Calculated properties

tetragonal LiCdHgGaTe4 [I-4, No. 82] | PET-MAD-S 1.6 (machine-learned potential) | GH: 13.39 GPa | modulus of elasticity (Hill average): 35.37 GPa | maximum phonon frequency at Γ (simulation cell): 307.5 cm-1 | ΔE_mix vs. I-42m LiHg2GaTe4 and I-42m LiCd2GaTe4: 0.589 meV per atom | Voigt-Reuss-Hill Poisson ratio ν_VRH: 0.321 | longitudinal sound velocity vl (polycrystalline): 2.974 km s⁻¹
PtAuGa2 [P-3m1] | MS-PBEl (remark: doubtful: it includes the strain energy of another functional's geometry) | E_form: -0.48 eV/atom
Mg3Zn8Ga [Cm] | DFT (LDA) | near-Fermi-level density of states (DOS, window half-width ≈ 0.4 eV): 0.272 states/eV per atom
BaHSI [P63mc] | hybrid DFT (HSE06) | length of lattice vector a: 5.270 angstrom | lattice parameter c: 11.42 angstrom
rhombohedral indium aluminum phosphide (In4Al3P7) [R3m, No. 160], neutral P(Al) (site 2 of 3), 42-site supercell, all Δμ = 0 relative to the elemental phases | r²SCAN+D3(BJ)-ATM | defect formation enthalpy ΔHf: 3.20 eV
monoclinic intermetallic Ni6Au2Sn9Pb3 [Pm, No. 6] | hybrid DFT (HSE06) | calculated band gap: 0.00 eV
tetragonal intermetallic Sr2Ir3PtGa4 [P-4m2, No. 115], neutral Pt(i), 30-atom supercell | DFT (r2SCAN) | near-Fermi-level density of states (DOS, window half-width ≈ 0.4 eV): 0.352 states/eV per atom
tetragonal intermetallic Sc3NiAu2 [P4/mmm, No. 123], Pt(Au), 1 out of 8 | DFT (LDA) | near-Fermi-level density of states (DOS, window half-width ≈ 0.4 eV): 0.809 states/eV per atom
V2SnPtS7Te [Cm] | DFT (PBEsol) | magnetic moment: 0.06 μ_B/atom
cubic intermetallic ScHfRuCo [F-43m, No. 216], Ni(Co), 1 out of 8 | hybrid DFT (HSE06) (remark: doubtful: the cells may be in different spin or electronic states, so their differences needn't come from the stated change) | near-Fermi-level density of states (DOS, window half-width ≈ 0.4 eV): 0.339 states/eV per atom | net spin magnetisation per cell: 3.916 μB
monoclinic Sn2Se3Te [Pm, No. 6], Al(Sn) (next to 5 Se and 1 Te), 1 out of 8 | r²SCAN+D3(BJ) | energy of substitution: -0.62 eV
Ti3SiC [Pnma] | PET-OMAD-S (machine-learned potential) (remark: without LO-TO splitting) | ω_max(Γ): 637 cm-1
orthorhombic scandium telluride (ScTe2) [Immm, No. 71] | DFT (PBEsol) | Debye temperature derived from elastic moduli: 255.3 K
triclinic intermetallic Ca2Au8Sn [P-1, No. 2], In(Au) (site 4 of 4), 1 out of 24 | DFT (PBEsol) | near-Fermi-level density of states (DOS, window half-width ≈ 0.4 eV): 0.344 states/eV per atom
CaSn2O4 [Imma], Ga substituting for Sn (6-fold site), 1 in 8 | DFT (LDA) (remark: doubtful: it includes the strain energy of another functional's geometry) | energy of substitution: -0.28 eV
monoclinic MgZn5S2Se4 [Cm, No. 8], neutral Mg(Zn) (site 5 of 5), 24-atom supercell | PBE0 | calculated maximum gap around the Fermi energy: 3.430 eV | calculated occupied-unoccupied gap: 3.430 eV